Simulation summary

| Crystal | Space group | Case | Functional | Remark | top zone-centre optical mode [1/cm] |
|---|---|---|---|---|---|
| cubic YLa3O | Pm-3m | under an applied pressure of 0.5 GPa | DFT-HSE06 | without LO-TO splitting | 268 |
| trigonal In3BN3P | P3m1 | -2% (11-20) biaxial strain | DFT-r2SCAN | without LO-TO splitting | 949 |
| hexagonal Ru6TaW | P-6m2 | - | PET-MAD-S 1.6 (machine-learned potential) | without LO-TO splitting | 256 |
| trigonal Cu9Au2Al | P-3m1 | - | MACE-MPA-0 (machine-learned potential) | without LO-TO splitting | 285 |